Simulation summary

a mean-field microkinetic model on optB88-vdW//rev-vdW-DF2 (worse than guessing on published processes) gives thermal ALD of Al3Ti on Al-terminated Al3Ti(110) from TiCpCl3, then AlH(CH3)2 (doses: 10 Pa for 2 s then 100 Pa for 10 s, with 5 s purges) (remark: this model missed its lab check; the model has no sink for the precursor's carbon, so any that stays limits growth; the cycles deposit an excess of the co-reactant's metal, with solid C favoured; the co-reactant alone keeps depositing its own metal) a net areal density of Al atoms added per cycle at 400 °C of 5000 atoms/nm². r²SCAN+rVV10 on rev-vdW-DF2 geometries gives an ordered monolayer of the carboxylic acid C12H22O2 (R-COOH → RCOO* + ½ H2, R = undec-10-enyl) on bare Ag(111) (4.63 molecules per nm², 1 per cell) (remark: this kind of calculation missed its lab check; such changes were mostly too negative) a ΔΦ of -0.05 eV. DFT-r2SCAN gives Ge on Ti's site in Ti2CN [I41/amd] (an ordered alloy) (remark: not checked against measurements) a solution energy of Ge relative to bulk Ge and bulk Ti of 5.92 eV. r²SCAN+rVV10 predicts that a free-standing (011) film of 5 cation layers cut from polar orthorhombic (Pmn21) HfO2 (indexed on a 3.4 × 5.1 × 3.8 Å cell, at -1.5% biaxial strain, bare, faces named by its polarization as cut) (remark: not checked against measurements; the film left that phase as it relaxed, and what it became depends on the search) has a mean M–(μ_2-O) bond distance on the face with positive bound charge of 1.97 Å, a mean net Bader charge of O coordinated to 2 metal atoms at the positive polar face of -1.22 e, a mean M–(μ_3-O) bond distance on the face with positive bound charge of 2.12 Å, a mean net Bader charge of O coordinated to 3 metal atoms at the positive polar face of -1.33 e, a mean M–(μ_4-O) bond distance on the face with positive bound charge of 2.18 Å and a mean net Bader charge of O coordinated to 4 metal atoms at the positive polar face of -1.35 e. DFT-PBEsol predicts that polar orthorhombic (Pca21) Hf0.5Zr0.5O2 with Ba on 3.12% of the cation sites and W on 3.12% of the cation sites (stress-free, one quasi-random Hf15Zr15BaWO64 cell) (remark: not checked against measurements) has a unit-cell dimension a of 5.265 Å, a unit-cell edge b of 5.060 Å and a c-axis lattice constant of 5.084 Å. TASK predicts that an O vacancy near the interface of HfSiO4 on Si(001) (2.9 Å into the amorphous HfSiO4 from interface 2, the lower (001) face of Si against HfSiO4, at a site bonded to 3 Hf) (remark: one site in one model; one charge is only metastable; includes a wider rearrangement of the stack; the carrier is trapped on other atoms nearby; not converged with the cell's size; the same calculation in HSE06 missed its lab check) has a (+1/0) charge transition level above the Si VBM of -0.40 eV. DFT-PBEsol predicts that random substitution of iridium by sulfur in Ir [Fm-3m] (5.8 defects per 100 lattice sites) (remark: not fully relaxed) has an rms displacement u_rms of atoms from their lattice sites of 0.14 Å and a maximum principal strain relative to the perfect crystal at equal volume, in any cell, ±2 percentage points of 0.1 %. DFT-r2SCAN predicts that single-layer CuGaP2Se6 with the CuInP2S6 structure (relaxed from a polar start, dipole up) (remark: the same calculation in r2SCAN+rVV10 missed its lab check; another form is lower than the polar one) has a vertical position of the mobile cation relative to the layer centre (positive up) of 1.316 Å. HSE06 on r²SCAN geometries gives an In atom (neighbours O at 2.07, 2.12 and 2.20 Å; H at 1.91 Å; nearest metal Zn at 2.66 Å; 1.9 Å from the defect) with the most spin in its sphere at an O vacancy holding one H (charge 0; as H on metal; the missing O was bonded to 2 In and 1 Zn; nearest metals Zn at 1.9 Å, In at 1.9 Å, In at 2.9 Å, In at 2.9 Å and Ga at 3.2 Å) in amorphous In-Ga-Zn oxide (In:Ga:Zn = 4:2:3) (remark: not checked against measurements; a learned potential made the glass; this method's Ga and In couplings were 30 to 70% too small in two measured radicals; the isotropic part lacks core polarization; this form is never the stable one in HSE06) an isotropic hyperfine interaction with the indium-115 nucleus of 3005 MHz, a smallest-magnitude principal value of the ¹¹⁵In hyperfine tensor of 2897 MHz, a principal value of A(¹¹⁵In) with the second-largest magnitude of 2910 MHz and a strongest principal hyperfine coupling to the indium-115 nucleus of 3209 MHz. DFT-r2SCAN gives a Zn atom (bonded to 4 O; 2.40 Å from the defect) at interstitial H (charge -1; as a hydroxyl; nearest metals Zn at 2.3 Å, Zn at 2.4 Å, Zn at 2.5 Å, In at 2.5 Å and Zn at 2.8 Å) in a-In–Ga–Zn–O with cation ratio In:Ga:Zn = 5:1:6 (remark: such values missed their lab check; a learned potential made the glass; it may ionize in a larger cell; metals trap two of the electrons, and in HSE06 such forms are almost never as stable as charge +1) an electric quadrupole interaction constant C_Q(⁶⁷Zn) of 16.0 MHz and an EFG tensor asymmetry of 0.73. LAK ΔSCF on r²SCAN geometries gives a Hf atom (bonded to 5 O at 1.98 to 2.68 Å and 1 N at 2.10 Å; 2.6 Å from the defect's centre; 2.5 Å into the monoclinic HfO2(001) from the electrode's outer plane) at an O vacancy (1.9 Å into the monoclinic HfO2(001) from the electrode's outer plane) in a stack of monoclinic HfO2(001) slab confined between the (001) faces of two TaN electrodes (remark: atoms' shifts narrowly missed their lab check; one small model of the interface; the stack has a lower, rebuilt form; atoms move off their sites; the oxide's binding energies are probably too high) a Fermi-referenced Hf 4f binding energy of the solid minus the vacuum-referenced value for HfF4 gas of -9.28 eV. r²SCAN on r²SCAN+rVV10 geometries gives an N atom (in C9H17N2Zr; bonded to 2 C and Zr; one of 2 alike) of reacted ZrCp(NMe2)3 (split into C9H17FN2Zr (with F from the slab, with no bond to the surface) and C2H6N (on Si)) on α-cristobalite-type SiO2(101) with a surface fluorine concentration of 4.9 × 10¹⁸ atoms m⁻² (surface coverage 0.61 nm⁻²) (remark: other products may be lower) a Bader charge on N in the ground state of -1.31 e, a final-state Bader charge of N, including the core-hole charge of -1.22 e, a number of electrons gained by the adsorbate on core-hole formation from Bader analysis, which overestimates the charge transfer of 0.09 and an initial-state ΔBE(N 1s) range across like atoms (max − min) of 0.25 eV. ωB97M-V/C-PCM//B3LYP-D4 predicts that H2PO4⁻-mediated Si–N bond breaking in the Si(OH)F2-NHSiH3 cluster model of silicon nitride in water (extra explicit waters: 3, etchant: 1 M, mechanism: associative) (remark: this method missed its lab check; the change with temperature is unreliable; ωB97M-V's Si-N barriers are far below those from measured etch rates) has a log₁₀(k_TST/s⁻¹) per bond (80 °C, [etchant] = 1 M) of 7.9 and a log₁₀(k_TST/s⁻¹) per bond (160 °C, [etchant] = 1 M) of 6.8. DFT-r2SCAN gives Be on Al's site at the Al core of the perfect 60° dislocation in AlAs [F-43m] (Burgers vector 1/2⟨110⟩, line along ⟨110⟩, glide plane (111), core structure: glide set, with a 5/7 ring and a single period, one defect per 16.1 Å of line) (remark: this method missed its lab check in Si; includes the potential of a charged line, which depends on the cell) an E_b to the dislocation (q = -1, E_b > 0 attractive) of 0.51 eV. DFT-PBEsol predicts that palladium hopping between interstitial positions in cuprite (Cu2O) (path: the lowest for long-range travel, charge 0) (remark: not checked against measurements) has a migration barrier of 0.34 eV. LC-ωPBE-D3(BJ)/SMD//B3LYP-D4 with no outer waters gives the ligand substitution [Mo(H2O)6]³⁺ + SO4²⁻ → [Mo(SO4)(H2O)5]⁺ + H2O in water (ligand, in any protonation state: sulfate) (remark: the same calculation in ωB97M-V/SMD missed its lab check; the method's mean absolute error on like measurements is 10.4 log units) a log₁₀ K_bind (25 °C) of 17.2.